Simulation summary

Ir₂Ti₂Y (No. 139) was studied in r2SCAN, where its cell parameter a equals 4.232 angstrom, its c-axis length equals 10.71 angstrom, its density ρ equals 9.851 g/cm³ and its mean NN distance equals 2.680 angstrom.
Within r2SCAN, PtCaP (No. 26) is found to have a cell parameter a of 4.354 angstrom, a lattice constant b of 8.324 angstrom, a c-axis length of 6.532 angstrom, a density ρ of 7.467 g/cm³ and a mean NN distance of 2.544 angstrom.
Within HSE06+D3, ZrS₂I₂ (No. 2) ((001) in-plane biaxial strain of +0.5%) is found to have a cell parameter a of 7.206 angstrom, a lattice constant b of 7.222 angstrom, a c-axis length of 8.030 angstrom, a density ρ of 4.248 g/cm³, a mean NN distance of 2.512 angstrom and a min. Zr–1NN distance of 2.579 angstrom.
LuBaP₂O₈ (No. 164) ((0001) in-plane biaxial strain of +1%) was studied in r2SCAN, where its cell parameter a equals 5.410 angstrom, its c-axis length equals 7.500 angstrom, its density ρ equals 4.386 g/cm³, its mean NN distance equals 1.701 angstrom, its min. Lu–1NN distance equals 2.180 angstrom and its longest center-to-vertex distance in the Lu coordination polyhedron equals 2.180 angstrom.